Computed values

According to DFT-r2SCAN, Fe₄N (space group I4/mmm, No. 139) has a net magnetic moment of 2.20 μB per atom. When Fe4N (Pm-3m) is measured, the saturation moment per atom is 1.77 μB.

At the DFT-r2SCAN level, NaAlTe₂ (space group I4/mcm, No. 140) shows a net magnetic moment of 0.00 μB per atom.

At the DFT-r2SCAN level, Cr5C4N (space group Amm2) shows a net magnetic moment of 0.00 μB per atom.

At the DFT-r2SCAN level, ScZrVB₆ (space group P-6m2, No. 187) shows a net magnetic moment of 0.00 μB per atom.

According to DFT-r2SCAN, Li₇Si₂ (space group P-3m1, No. 164) has a net magnetic moment of 0.00 μB per atom.

According to DFT-r2SCAN, RbTlEr₄Ta₂W₄O₂₄ (space group P-1, No. 2) (remark: 4f moments left out) has a net magnetic moment of 0.00 μB per atom.

At the r2SCAN+rVV10 level, Sr₃Ge₂N₂ (space group P2₁/m, No. 11) shows a net magnetic moment of 0.00 μB per atom.

At the DFT-HSE06 level, CdZnO₂ (space group P-4m2, No. 115) shows a net magnetic moment of 0.00 μB per atom.